Simulation summary

MgHf2S4 (C2/m, no. 12)
functional: PET-OMat-S (machine-learned potential)
lowest zone-center optical phonon frequency (negative if imaginary): 91.51 cm⁻¹

MnRhPtAl (F-43m, no. 216), (110)-oriented surface, 8.6 Å film
functional: GGA-PBEsol
WF: 4.89 eV

TaSn2S4Se2 (P-3m1, no. 164), Ga replacing Sn, 1 in 8
functional: r2SCAN+rVV10
N(E) within ~0.4 eV of E_F: 0.313 states/eV per atom

Rh3Co4 (R-3m, no. 166), (11-20)-oriented surface, 6.5 Å film
functional: GGA-PBEsol
N(E) within ~0.2 eV of E_F: 1.421 states/eV per atom
largest atomic spin magnetic moment: 1.984 Bohr magnetons

D03 Fe3Ga (Fm-3m, no. 225), Cr replacing Fe (next to 8 Fe), 1 in 24
functional: r2SCAN+rVV10
ΔE_sub: 1.11 eV

AgHg2GaSe4 (I-42m, no. 121), Bi replacing Hg, 1 in 8
functional: r²SCAN
remark: doubtful
ΔE_sub: 1.00 eV

Pb2TiNbO6 (P4/mmm), Sb substituting for Pb, 1 in 8
functional: DFT-LDA
remark: doubtful: it includes the strain energy of another functional's geometry
ΔE_sub: 1.78 eV

SrAu2SnS4 (I222, no. 23), (010)-oriented surface, 19.0 Å film
functional: HSE03
calculated VBM–CBM gap: 1.86 eV

LaAgSi (Cmcm)
functional: GGA-PBEsol
Θ_D (elastic): 311.3 K

CdHg3S2Te2 (Amm2, no. 38)
functional: Stillinger-Weber (force field)
cell volume per atom: 29.1 Å³/atom

Sc4Zr (I4/m), (110) surface, 15.2 Å film
functional: GGA-PBEsol
N(E) within ~0.2 eV of E_F: 1.445 states/eV per atom

BeGeAs2 (I-42d, no. 122), Te replacing As, 1 in 20
functional: r²SCAN
a-axis length: 5.427 Å
c: 10.90 Å
avg. dopant–NN distance (4 neighbors): 2.553 Å
lattice volume change on a per-atom basis: 1.512 %